formula & space group & system & theory & remark & result \\
\hline
SnGeSi6 & Pm, No. 6 & - & r²SCAN & - & average distance from Ge to its 4 nearest neighbors 2.469 Å; average distance from Sn to its 4 nearest neighbors 2.554 Å \\
Mg2TaIn & P4/mmm, No. 123 & - & r²SCAN & - & atomic volume 19.4 Å³/atom \\
LiSrCuClF5 & P1, No. 1 & - & r²SCAN & - & total magnetic moment per atom 0.22 μB per atom \\
HfTaN & P3m1 & - & GGA-PBEsol & - & directionally averaged resistivity–mean free path product 24.81 10⁻¹⁶ Ω m²; (ρλ)_ab 28.03 10⁻¹⁶ Ω m²; ρ_0 × λ (∥ c) 20.18 10⁻¹⁶ Ω m²; Poisson's ratio (Voigt–Reuss–Hill average) 0.272; aggregate compressional wave velocity V_P 5.330 km/s; transverse acoustic velocity v_T in polycrystalline form 2.985 km/s \\
CuSn & P21/m, No. 11 & - & LDA & - & E_f 0.05 eV per atom \\
W5Mo3 & Pm & - & r²SCAN & - & λ_e-ph 0.283; average distance an electron travels between collisions at room temperature 10.13 nm \\
Cs2SrCdCl6 & Fm-3m, No. 225 & +1.6% biaxial strain parallel to (110) & r²SCAN & without LO-TO splitting & highest-frequency Γ mode without LO–TO splitting 276 cm⁻¹ \\
Ba2Y2Ag2S4TeSe & Amm2, No. 38 & - & GGA-PBEsol & - & maximum zone-centre vibrational frequency of the computational cell 269.5 cm⁻¹ \\
Ni3InAl2 & P4/mmm, No. 123 & - & optB88-vdW & - & E_f -0.47 eV per atom \\
delafossite copper aluminum dioxide & R-3m, No. 166 & under uniaxial strain of -2% in the [0001] direction & HSE & - & computed minimum direct energy gap 4.019 eV \\
Ti4InAl & P-6m2 & - & r²SCAN & - & mean density of states in a window of roughly ±0.2 eV centred on E_F 1.065 states/eV per atom; ħω_p (directional average) 2.600 eV; Drude plasma frequency for light polarized in the basal plane 2.410 eV; ω_p ∥ c 2.944 eV; directionally averaged resistivity–mean free path product 15.65 10⁻¹⁶ Ω m²; (ρλ)_ab 18.33 10⁻¹⁶ Ω m² \\
LaHfSbO6 & P312, No. 149 & - & DD-r²SCANH+SOC & - & computed electronic band gap 6.43 eV \\
tin ditelluride (SnTe2) & R-3m, No. 166 & at the lattice parameters of TiTe2 & LDA & - & wavenumber of the lowest-lying optical phonon at the Brillouin zone centre (negative if imaginary) 83.50 cm⁻¹ \\
La2SrIn & P4/mmm, No. 123 & - & r²SCAN & - & crystal density 5.442 g/cm³; average nearest-neighbor distance 3.412 Å; a-axis lattice constant 4.316 Å; c 7.867 Å; average La-site bond length (13 nearest neighbors) 3.815 Å \\
Y6Zn4AlGa & C2/m & - & vdW-DF-cx & - & mean density of states in a window of roughly ±0.4 eV centred on E_F 0.791 states/eV per atom \\
CaSnSe2 & R-3m, No. 166 & - & GGA-PBEsol & - & directional harmonic mean hole mass ⟨1/m_h*⟩⁻¹ 0.243 m_e; Hill shear modulus 30.06 GPa; Young's modulus (Voigt–Reuss–Hill average) 75.95 GPa; C11 88.39 GPa; C12 27.61 GPa \\